{"formula": "InGaZnO4", "sg": "P2/m, #10", "case": "F_i-W_In, Ga and Zn ordered in rows, charge +1, spin 1/2, on the In site with 6 O at a mean 2.19 Å, about Cs symmetry, nucleus: In with 6 O at 2.12 to 2.32 Å, 3.32 Å from the atom with the most spin, mean of 2 alike", "xc": "DFT-HSE06", "remark": "sensitive to the k-mesh; rough, as it's sensitive to the k-mesh; the isotropic part lacks core polarization", "Fermi contact hyperfine parameter a of ¹¹⁵In [MHz]": 19.9, "axial component of the ¹¹⁵In hyperfine tensor, (A∥ − a_iso)/2 [MHz]": 0.51}
{"formula": "Ta2AlC", "sg": "P6_3/mmc, #194", "case": "interstitial tin diffusion", "xc": "PBEsol on r2SCAN geometries", "remark": "not checked against measurements", "barrier to migration parallel to the (001) plane [eV]": 1.08, "upper bound on the 3D migration barrier [eV]": 10.62, "solution energy at the highest saddle point, relative to bulk Sn [eV]": 3.69}
{"formula": "a Ge dangling bond (backed by three Si) near the interface of SiO2 on relaxed Si0.75Ge0.25(001)", "case": "0.5 Å into the Si0.75Ge0.25 from interface 2, total charge +1, reaction: Ge-H + H on an anion → bare Ge + H2", "xc": "HISS", "remark": "one path at one site in one model; may include a change elsewhere in the stack; the same calculation in HSE06 missed its lab check", "E_TS − E_IS [eV]": 0.76, "E_TS − E_FS [eV]": 0.36, "reaction energy [eV]": 0.41}
{"formula": "cubic diamond (C)", "case": "Cr_C defect, charge -1, spin 1/2, about D2d symmetry, nucleus: C with 4 C at 1.50 to 1.56 Å, 2.56 Å from the atom with the most spin, mean of 4 alike", "xc": "r2SCAN on HSE06 geometries", "net unpaired spin inside the atomic Voronoi polyhedron [electrons]": 0.016}
{"formula": "monoclinic ZrO2", "sg": "P21/c", "case": "Cl on O's site next to Sr on Zr's site, charge -2, spin 1/2, on the O site with 3 Zr at a mean 2.09 Å, about C1 symmetry, nucleus: Cl with 2 Zr at 2.45 to 2.49 Å, 2 O at 2.60 to 2.68 Å and 1 Sr at 2.74 Å, part of the defect, 2.49 Å from the atom with the most spin", "xc": "PBEsol on HSE06 geometries", "net unpaired spin inside the atomic Voronoi polyhedron [electrons]": 0.012}
{"formula": "zinc-blende-structure ZnS(110), clean", "case": "etch step *ZnCl + HCl(g) → *ZnCl-Cl + H (on 1 S) (HCl splitting its H-Cl bond; once the site has reacted with 1 HCl), A = 1.22 nm² per surface cell", "xc": "r2SCAN+rVV10", "remark": "not checked against measurements; a barrierless path may exist; a higher saddle may lie on the way; the saddle covers only a later part of the step; the saddle covers only part of the step", "E_b,rev [eV]": 0.04}
{"formula": "a W vacancy near the interface of amorphous HfO2 on monolayer WSe2", "case": "3.2 Å into the monolayer WSe2 from interface 1, at a site bonded to 6 Se", "xc": "TASK", "remark": "one site in one model; shallow levels aren't counted; the carrier is trapped on other atoms nearby; the defect moves or rebonds away from this site; a broken-symmetry spin state", "ground-state charge for an electron chemical potential at the VBM of monolayer WSe2 [e]": 2, "most stable charge state for E_F at the CBM of single-layer WSe2 [e]": -4}
{"formula": "bare GaAs(110)", "case": "surface Ga atom (bonded to 3 As, and to O of the adsorbate; 0.5 Å below the adsorbate-free surface's top heavy atom; one of 2 alike) beside intact adsorbed O2, coverage 0.74 per nm²", "xc": "r2SCAN ΔSCF on r2SCAN+rVV10 geometries", "remark": "its lab check passed, but had no case like this; its calibration, in a metal, may not carry over; a bond of the surface opens", "Ga 2p3/2 core ionization energy (relative to the vacuum level of the surface with no adsorbate, calibrated using one experimental peak) [eV]": 1122.08}
{"formula": "α-quartz SiO2(10-10) with 7.6 vicinal silanols per nm²", "case": "ordered monolayer of the aminosilane C14H16F17NSi (O-H* + R-SiMe2(NMe2) → O-SiMe2R* + HNMe2, R = 1H,1H,2H,2H-perfluorodecyl), packing density 2.55 molecules/nm², 2 per supercell", "xc": "BEEF-vdW on rev-vdW-DF2 geometries", "remark": "not checked against measurements", "reaction energy per molecule relative to the uncoated surface and gas-phase molecules (negative = favorable) [eV]": -1.27}
{"formula": "decomposition of Al(CH3)3* to Al(CH3)2* + CH3* on CH2CHCH2-covered Al/Ir-terminated IrAl(110) at 2.9 CH2CHCH2/nm²", "case": "lateral cell area: 1.02 nm²", "xc": "rev-vdW-DF2", "remark": "this method puts whole depositions too far uphill; a bond is so stretched that an adsorbate may be little more than its pieces; an adsorbed state may be short-lived; it may split as it lands", "reaction energy with each species adsorbed separately [eV]": -0.57}
{"formula": "rutile SnO2", "case": "vanadium-on-tin substitution, charge 0, spin 1/2, about D2h symmetry, nucleus: Sn with 6 O at 2.05 to 2.08 Å, 3.17 Å from the atom with the most spin, mean of 2 alike", "xc": "DD-PBE0 on HSE06 geometries", "remark": "the isotropic part lacks core polarization", "isotropic component of the tin-119 hyperfine tensor [MHz]": -442, "anisotropic part (A∥ − a)/2 of the ¹¹⁹Sn hyperfine interaction [MHz]": -7.60}
{"formula": "hydroxylated bixbyite In2O3(111) surface with 3.4 bridging OH/nm²", "case": "band of the Si-O stretch of O bonded to two In and Si (one mode per cell) at the reacting site after the step O-H* + SiMe3(NMe2) → O-SiMe3* + HNMe2, A_cell = 1.8 nm²", "xc": "r2SCAN+rVV10", "remark": "noisy force constants; the product may have lower forms", "proportion of the band due to the named motion [%]": 76}
{"formula": "ZrO2/SiO2 on a (001)-oriented silicon substrate", "case": "Si atom (bonded to 1 O at 1.59 Å and 2 Si at 2.28 to 2.30 Å; 0.0 Å from the defect's centre; 1.0 Å into the Si from the Si/SiO2 interface at the channel's lower face) at a Si dangling bond (backed by two Si and one O) (charge +1; 1.0 Å into the Si from the Si/SiO2 interface at the channel's lower face) in a stack", "xc": "DFT-HSE06", "remark": "one small model of the interface", "ground-state intrinsic atomic orbital charge q_IAO of Si [e]": 0.85}
{"formula": "GaN", "sg": "P6_3mc, #186", "case": "N-site H at an a-type TED, Burgers vector 1/3⟨11-20⟩, line along [0001], glide plane (1-100), core structure: 8 ring, one defect per 10.4 Å of line", "xc": "DFT-r2SCAN", "remark": "this method missed its lab check in Si; the clean core has a lower form, which was corrected for; the core shifts or is rebuilt, so it depends on the defects' spacing", "defect–dislocation interaction energy at E_F = E_g/2 above the VBM, attraction counted as positive, charge 0 at the core and +2 in bulk [eV]": 3.47, "defect–dislocation binding energy for q = +2, positive for attraction [eV]": 2.78, "defect–dislocation binding energy for q = +1, positive for attraction [eV]": 3.89, "defect–dislocation binding energy for q = 0, positive for attraction [eV]": 4.46}
{"formula": "1,5-cyclooctadiene ligand loss from PtO(cod)* on Pt(111), leaving PtO* and cod* on the surface", "case": "cod: 1,5-cyclooctadiene", "xc": "harmonic transition-state theory on RPBE//rev-vdW-DF2", "remark": "a much lower path may exist; DFT didn't follow the whole path", "200 °C forward rate constant, log10(k/s⁻¹)": -12.9, "300 °C forward rate constant, log10(k/s⁻¹)": -8.4, "400 °C forward rate constant, log10(k/s⁻¹)": -5.3, "log10 of the reverse rate constant in s⁻¹ at 300 °C, per site at unit coverages": 0.2}
{"formula": "W-for-Ti substitutional defect at the coincidence heterointerface between C54 TiSi2(001) and Ta-terminated WC-type TaN(0001)", "case": "substituting on the most compressed Ti site, one solute atom per 1.38 nm², matched at 7:19 surface cells, rotated by 4.2°, TaN strained by -1.2% and -1.8%, with a the shortest axis and c the longest", "xc": "DFT-r2SCAN", "remark": "not checked against measurements; an idealized interface, with no sites tried inside the TaN; the host has moments that may be an artifact", "segregation energy relative to a substitutional site in bulk TiSi2 (negative = favorable segregation) [eV]": -0.04}
{"formula": "Os", "sg": "P63/mmc", "case": "dissolved Mn", "xc": "optB86b-vdW on r2SCAN geometries", "remark": "the same calculation in r2SCAN missed its lab check on differences between solutes", "equilibrium vacancy-mechanism diffusion activation energy Q, measured from its lowest-energy site [eV]": 6.17}
{"formula": "a-In–Ga–Zn–O with cation ratio In:Ga:Zn = 1:4:1", "case": "Zn atom (bonded to 4 O at 1.91 to 2.33 Å), sample 3, generated by quenching, no defect introduced", "xc": "DFT-r2SCAN", "remark": "such values missed their lab check; a learned potential made the glass", "⁶⁷Zn quadrupole coupling C_Q (eQV_zz/h) [MHz]": -42.2, "EFG tensor asymmetry": 0.77}
{"formula": "reaction Rh(MeCp)(chd)* → Rh(MeCp)* + chd* on Rh(111) precovered with 1.3 (MeCp) per nm²", "case": "1.57 nm² cell, chd: 1,3-cyclohexadiene", "xc": "harmonic transition-state theory on r2SCAN+rVV10//rev-vdW-DF2", "remark": "the same calculation in rev-vdW-DF2 missed its lab check on clean surfaces' barriers; the barrier may be too high, as the path starts above the reactants' lowest state; the energy of spin polarization is rev-vdW-DF2's; the saddle is mainly another motion than the bond's breaking; the slab's lower magnetic state isn't used; may be too fast, as any rise to the separated fragments isn't counted", "200 °C forward rate constant, log10(k/s⁻¹)": -1.7, "300 °C forward rate constant, log10(k/s⁻¹)": 0.7, "400 °C forward rate constant, log10(k/s⁻¹)": 2.4, "log10 of the reactive sticking coefficient at 300 °C, neglecting site blocking by the layer": -4.7}
{"formula": "V_O + NH complex near the a-SiO2/a-InGaZnO4 interface", "case": "at a depth of 6.4 Å in amorphous InGaZnO4 from interface 1", "xc": "DFT-HSE06", "remark": "one site in one model; the passivant doesn't stay bonded at the defect; this method missed its lab check", "Fermi contact coupling of 14N at the atom carrying the most spin, charge state +5 [MHz]": 47.5}
{"formula": "4H-SiC", "case": "H_i-Ga_Si, 4H polytype, charge -1, spin 1/2, on the quasi-cubic site of Si, about Cs symmetry, nucleus: Ga with 4 C at 1.99 to 2.01 Å, part of the defect, 2.42 Å from the atom with the most spin", "xc": "DFT-HSE06", "remark": "this charge is never the stable one; the isotropic part lacks core polarization", "⁶⁹Ga isotropic hyperfine coupling [MHz]": 74.2, "anisotropic part (A∥ − a_iso)/2 of the ⁶⁹Ga hyperfine interaction [MHz]": 3.78}
{"formula": "α-Ga2O3", "sg": "R-3c", "case": "W on Ga's site, charge +3, no free-carrier scattering, 1e20 defects/cm³", "xc": "HSE06 (partly with r2SCAN force constants) + T-matrix and Boltzmann transport", "remark": "the same calculation in r2SCAN missed its lab check on dopants that give free carriers", "average inverse relaxation time for phonon-defect scattering at 1.5 THz (mass term only) [ns⁻¹]": 0.98, "average inverse relaxation time for phonon-defect scattering at 2 THz (mass term only) [ns⁻¹]": 4.9, "average inverse relaxation time for phonon-defect scattering at 3 THz (mass term only) [ns⁻¹]": 110, "average inverse relaxation time for phonon-defect scattering at 4 THz (mass term only) [ns⁻¹]": 60, "average inverse relaxation time for phonon-defect scattering at 6 THz (mass term only) [ns⁻¹]": 43, "average inverse relaxation time for phonon-defect scattering at 8 THz (mass term only) [ns⁻¹]": 39}
{"formula": "BN", "sg": "F-43m", "case": "C on B's site next to Si on B's site, charge +1, spin 1/2, about Cs symmetry, nucleus: B with 4 N at 1.55 to 1.60 Å, 2.57 Å from the atom with the most spin, mean of 2 alike", "xc": "DFT-HSE06", "remark": "this charge is never the stable one", "C_Q(¹¹B) [MHz]": 0.58, "asymmetry parameter of the electric-field-gradient (EFG) tensor": 0.25, "net unpaired spin inside the atomic Voronoi polyhedron [electrons]": 0.009, "s-projected spin magnetization within the atom's PAW sphere [electrons]": 0.001, "site-projected net spin of p character (PAW sphere) [electrons]": 0.005}
{"formula": "HfO2", "sg": "Pca21", "case": "S migration by the vacancy mechanism, path: the lowest for long-range travel along one line, on O's site, paired with a vacancy of O, charge 0", "xc": "DFT-PBEsol", "remark": "not checked against measurements", "migration energy [eV]": 2.61}
{"formula": "diamond cubic Si", "sg": "Fd-3m", "case": "Bi on Si's site next to Pt on Si's site, charge +1, atom: Bi with 3 Si at 2.57 to 2.65 Å and 1 Pt at 2.62 Å, part of the defect", "xc": "PBEsol ΔSCF on r2SCAN geometries", "remark": "such values missed their lab check, which had only other elements; the ground state's spin is unsure; one k-point can split like atoms by about 0.3 eV; the frozen core may make Bi's shifts too large", "ΔE_B(Bi 4f) relative to Bi_Si (q = +1) [eV]": -0.41}
{"formula": "TiO2:La,W (rutile, 2 La_Ti + 1 W_Ti in 16 f.u.)", "case": "space group P1, lowest-energy configuration sampled, fully relaxed at zero pressure, a ≤ b in the parent rutile frame", "xc": "DFT-PBEsol", "remark": "the same calculation in PBEsol on the r2SCAN+rVV10 structure missed its lab check; the rutile cell is partly reconstructed; the rutile cell can't hold a distortion that may lower it", "aa component of the electronic dielectric tensor": 6.05, "b-axis optical permittivity": 6.04, "optical permittivity ε_∞ along c": 6.68}
{"formula": "Pd2Si", "sg": "P-62m, #189", "case": "beryllium diffusion by exchange with a vacancy, replacing palladium, with a palladium-site vacancy as its partner", "xc": "DFT-r2SCAN", "remark": "not checked against measurements; the whole cell distorts, so it may depend on the cell's size; activation energies built on it missed their lab check", "barrier to migration parallel to the (001) plane [eV]": 0.91, "upper bound on the 3D migration barrier [eV]": 1.03, "highest saddle-point energy for solute jumps, relative to the most stable solute–vacancy pair [eV]": 0.40}
{"formula": "gaseous WCl5(NHtBu)", "case": "name: (tert-butylamido)pentachlorotungsten", "xc": "ωB97M-V//ωB97X-D3(BJ)", "remark": "the ion is at best metastable", "energy change on structural relaxation of the cation after vertical ionization [eV]": -1.01}
{"formula": "saddle point for the gas-phase GeCl(CH3)3 + Al(CH3)3 → Ge(CH3)4 + Al(CH3)2Cl ligand-exchange reaction", "case": "on the singlet surface", "xc": "ωB97X-D3(BJ)", "imaginary frequency magnitude [1/cm]": 216, "net charge of the first reactant fragment from Hirshfeld population analysis [e]": 0.17}
{"formula": "a-In–Ga–Zn–O with cation ratio In:Ga:Zn = 1:3:6", "case": "Zn atom (bonded to 3 O; to 4 O without the defect; 2.57 Å from the defect) at an O vacancy holding two H (charge +2; as one H on metal and a hydroxyl; the missing O was bonded to 2 Ga and 1 Zn; nearest metals Ga at 1.8 Å, Ga at 1.9 Å, Zn at 2.6 Å, Zn at 3.2 Å and Ga at 3.4 Å)", "xc": "HSE06 on r2SCAN geometries", "remark": "such values missed their lab check; a learned potential made the glass", "⁶⁷Zn quadrupole coupling C_Q (eQV_zz/h) [MHz]": 56.6}
{"formula": "interface-adjacent O vacancy for o-HfO2(100) on a-Al2O3", "case": "distance to interface 1 = 1.3 Å, in a-Al2O3, Al coordination number 3", "xc": "HISS", "remark": "one site in one model; includes a wider rearrangement of the stack; not converged with the cell's size; a lower structure may be missing; the same calculation in HSE06 missed its lab check", "effective correlation energy U for defect charge q = +1 [eV]": -1.23}
{"formula": "the aqueous equilibrium [Ti(H2O)6]³⁺ + H3SiO4⁻ ⇌ [Ti(H3SiO4)(H2O)5]²⁺ + H2O", "case": "ligand, in any protonation state: silicate", "xc": "PBE0-D3(BJ)/SMD//B3LYP-D4 with no outer waters", "remark": "the same calculation in ωB97M-V/SMD missed its lab check; the method's mean absolute error on like measurements is 10.0 log units", "decadic logarithm of the complexation constant at 25 °C": 23.6}